Simulation summary

## Ba4Fe2Ge3O16Zn3 (P2_1, monoclinic)
r²SCAN results
mean atomic volume: 15.4 Å³/atom

## Li3O (P-3m1, trigonal)
r²SCAN results
mean atomic volume: 10.2 Å³/atom

## Ag2AlBO4 (P4_2/nnm, tetragonal)
r²SCAN results
mean atomic volume: 11.5 Å³/atom

## MoO4Ta (I4_1md, tetragonal)
r²SCAN results
mean atomic volume: 11.9 Å³/atom

## C3Nb2Ta (P6_3/mmc, hexagonal)
r²SCAN results
mean atomic volume: 11.2 Å³/atom

## Ge5Te3 (P-3m1, trigonal)
r2SCAN+rVV10 results
mean atomic volume: 26.7 Å³/atom

## F5GeISc (Cm, monoclinic)
r2SCAN+rVV10 results
mean atomic volume: 21.8 Å³/atom

## F8SbV (P-1, triclinic)
r2SCAN+rVV10 results
mean atomic volume: 13.7 Å³/atom